First-principles data

| Crystal | Space group | System | Theory | Ionization energy [eV] |
|---|---|---|---|---|
| orthorhombic CsOsNO3 | Pnma | (010) facet, thickness t = 10.9 Å | MGGAC | 7.4 |